DFT results

Ce-alloyed polar Pca2₁ ZrO<sub>2</sub> with Ce on 18.8% of cation sites, σ = 0, single SQS configuration, Zr<sub>26</sub>Ce<sub>6</sub>O<sub>64</sub> / r2SCAN+rVV10 / mean Bader charge of Ce 2.41 e / mean Bader charge of Zr 2.69 e / mean Bader charge of O -1.32 e
centrosymmetric orthorhombic (Pbcn) HfO<sub>2</sub> with Ce dopants on 6.25% of the metal sites, -3% biaxial strain relative to the polar phase's (001) plane, lowest-energy orientation for this phase, one Hf<sub>30</sub>Ce<sub>2</sub>O<sub>64</sub> SQS cell / r2SCAN+rVV10 / mean Bader charge of Ce 2.43 e / mean Bader charge of Hf 2.73 e / mean Bader charge of O -1.36 e
Ce-substituted Hf<sub>0.5</sub>Zr<sub>0.5</sub>O<sub>2</sub> with the tetragonal P42/nmc structure and an Ce cation fraction of 6.25%, +2% biaxial strain relative to the polar phase's (111) plane, lowest-energy orientation for this phase, one Hf<sub>15</sub>Zr<sub>15</sub>Ce<sub>2</sub>O<sub>64</sub> SQS cell / r2SCAN+rVV10 (remark: the tetragonal cell is distorted, and is tetragonal only on average) / mean Bader charge of Ce 2.42 e / mean Bader charge of Hf 2.73 e / mean Bader charge of Zr 2.69 e / mean Bader charge of O -1.35 e
cerium-alloyed ZrO<sub>2</sub> in the tetragonal P42/nmc structure with the solute occupying 12.5% of cation positions and filling one by one the adjacent cation layers stacked along the a axis of the polar cell, σ = 0, Zr<sub>28</sub>Ce<sub>4</sub>O<sub>64</sub> supercell / r2SCAN+rVV10 / mean Bader charge of Ce 2.40 e / mean Bader charge of Zr 2.70 e / mean Bader charge of O -1.33 e